DFT results

N interstitial in a stack of monoclinic HfO2(010) between two TiN(001) electrodes with 7.5 more O per nm², in the electrode's outer plane at interface 1, 9.4×10¹³ per cm² / PBEsol (remark: one site in one model; not checked against measurements) / formation energy at the electrode's Fermi level (against N2 molecules): 0.59 eV